HSE06 predicts that an indium substitutional paired with a nitrogen substitutional (In_Ge–N_Ge) in Ge (in its lowest form at each charge) has a Fermi level above E_V at which the stable charge state changes between 0 and -1, for a hydrostatic volume change of -1.5% of 0.596 eV, a Fermi level above E_V at which the stable charge state changes between 0 and -1, for a hydrostatic volume change of +1.5% of 0.537 eV, a defect level (0/-1) above E_v with -2% biaxial strain in the (001) plane, in the energetically preferred orientation of 0.501 eV, a defect level (0/-1) above E_v with +2% biaxial strain in the (001) plane, in the energetically preferred orientation of 0.325 eV, an ε(0/-1) − E_VBM for the lowest-energy orientation under [110] uniaxial stress at -1% strain of 0.508 eV and an ε(0/-1) − E_VBM for the lowest-energy orientation under [110] uniaxial stress at +1% strain of 0.504 eV.

HSE06 predicts that W on Hf's site next to Y on Hf's site in HfZrO4 (space group Pc) (an ordered alloy, in its lowest form at each charge) (remark: the supercell may bias an open shell's anisotropy; its two charges lie on unlike sites or axes; not checked against measurements) has a Fermi level above E_V at which the stable charge state changes between 0 and -1, for a hydrostatic volume change of -1.5% of 3.739 eV, a Fermi level above E_V at which the stable charge state changes between 0 and -1, for a hydrostatic volume change of +1.5% of 3.654 eV, a Fermi level above E_V at which the stable charge state changes between 0 and -1, with -2% biaxial strain in the (001) plane of 3.780 eV, a (0/-1) charge transition level above the VBM at -1% strain under uniaxial stress along [100] of 3.676 eV and a (0/-1) charge transition level above the VBM at +1% strain under uniaxial stress along [100] of 3.705 eV.

HSE06 gives a molybdenum interstitial defect (Mo_i) in GaAs (in its lowest form at each charge) a Fermi level above E_V at which the stable charge state changes between +1 and 0, for a hydrostatic volume change of -1.5% of 0.845 eV, a Fermi level above E_V at which the stable charge state changes between +1 and 0, for a hydrostatic volume change of +1.5% of 0.875 eV, a defect level (+1/0) above E_v with -2% biaxial strain in the (001) plane, in the energetically preferred orientation of 0.778 eV, a defect level (+1/0) above E_v with +2% biaxial strain in the (001) plane, in the energetically preferred orientation of 0.760 eV, an ε(+1/0) − E_VBM for the lowest-energy orientation under [110] uniaxial stress at -1% strain of 0.801 eV and an ε(+1/0) − E_VBM for the lowest-energy orientation under [110] uniaxial stress at +1% strain of 0.840 eV.

HSE06 predicts that a substitutional fluorine impurity at the oxygen site paired with a substitutional hafnium impurity at the aluminum site (F_O–Hf_Al) in alpha-Al2O3 (space group R-3c) (in its lowest form at each charge) (remark: the supercell may bias an open shell's anisotropy; its two charges lie on unlike sites or axes; not checked against measurements) has a Fermi level above E_V at which the stable charge state changes between 0 and -1, for a hydrostatic volume change of -1.5% of 6.560 eV, a Fermi level above E_V at which the stable charge state changes between 0 and -1, for a hydrostatic volume change of +1.5% of 6.706 eV, a Fermi level above E_V at which the stable charge state changes between 0 and -1, with +2% biaxial strain in the (001) plane of 6.615 eV, an ε(0/-1) − E_VBM for the lowest-energy orientation under [100] uniaxial stress at -1% strain of 6.550 eV and an ε(0/-1) − E_VBM for the lowest-energy orientation under [100] uniaxial stress at +1% strain of 6.619 eV.

HSE06 gives a substitutional phosphorus impurity at the silicon site paired with a nitrogen interstitial defect (P_Si–N_i) in 4H-SiC (space group P6_3mc) (in its lowest form at each charge) (remark: its two charges lie on unlike sites or axes; not checked against measurements) a Fermi level above E_V at which the stable charge state changes between +1 and 0, for a hydrostatic volume change of -1.5% of 1.449 eV, a Fermi level above E_V at which the stable charge state changes between +1 and 0, for a hydrostatic volume change of +1.5% of 1.475 eV, a Fermi level above E_V at which the stable charge state changes between +1 and 0, with -2% biaxial strain in the (001) plane of 1.544 eV, a Fermi level above E_V at which the stable charge state changes between +1 and 0, with +2% biaxial strain in the (001) plane of 1.226 eV, an ε(+1/0) − E_VBM for the lowest-energy orientation under [100] uniaxial stress at -1% strain of 1.371 eV and an ε(+1/0) − E_VBM for the lowest-energy orientation under [100] uniaxial stress at +1% strain of 1.384 eV.

HSE06 gives a substitutional carbon impurity at the oxygen site paired with a substitutional germanium impurity at the silicon site (C_O–Ge_Si) in alpha-quartz SiO2 (in its lowest form at each charge) (remark: the supercell may bias an open shell's anisotropy; not checked against measurements) a Fermi level above E_V at which the stable charge state changes between 0 and -1, for a hydrostatic volume change of -1.5% of 4.713 eV, a Fermi level above E_V at which the stable charge state changes between 0 and -1, for a hydrostatic volume change of +1.5% of 4.726 eV, a Fermi level above E_V at which the stable charge state changes between 0 and -1, with -2% biaxial strain in the (001) plane of 4.716 eV, a Fermi level above E_V at which the stable charge state changes between 0 and -1, with +2% biaxial strain in the (001) plane of 4.708 eV, an ε(0/-1) − E_VBM for the lowest-energy orientation under [100] uniaxial stress at -1% strain of 4.728 eV and an ε(0/-1) − E_VBM for the lowest-energy orientation under [100] uniaxial stress at +1% strain of 4.725 eV.

HSE06 predicts that a substitutional calcium impurity at the zirconium site paired with an oxygen-site vacancy (Ca_Zr–V_O) in monoclinic ZrO2 (in its lowest form at each charge) (remark: the supercell may bias an open shell's anisotropy; not checked against measurements) has a Fermi level above E_V at which the stable charge state changes between -1 and -2, for a hydrostatic volume change of -1.5% of 4.905 eV, a Fermi level above E_V at which the stable charge state changes between -1 and -2, for a hydrostatic volume change of +1.5% of 4.865 eV, a Fermi level above E_V at which the stable charge state changes between -1 and -2, with -2% biaxial strain in the (001) plane of 5.017 eV, a Fermi level above E_V at which the stable charge state changes between -1 and -2, with +2% biaxial strain in the (001) plane of 4.789 eV, a (-1/-2) charge transition level above the VBM at -1% strain under uniaxial stress along [100] of 4.906 eV and a (-1/-2) charge transition level above the VBM at +1% strain under uniaxial stress along [100] of 4.851 eV.

HSE06 predicts that Ta on Ge's site in rutile GeO2 (space group P42/mnm) (in its lowest form at each charge) (remark: the supercell may bias an open shell's anisotropy; not checked against measurements) has a Fermi level above E_V at which the stable charge state changes between +1 and 0, for a hydrostatic volume change of -1.5% of 3.676 eV, a Fermi level above E_V at which the stable charge state changes between +1 and 0, for a hydrostatic volume change of +1.5% of 3.643 eV, a Fermi level above E_V at which the stable charge state changes between +1 and 0, with -2% biaxial strain in the (001) plane of 3.607 eV, a (+1/0) charge transition level above the VBM at -1% strain under uniaxial stress along [100] of 3.656 eV and a (+1/0) charge transition level above the VBM at +1% strain under uniaxial stress along [100] of 3.676 eV.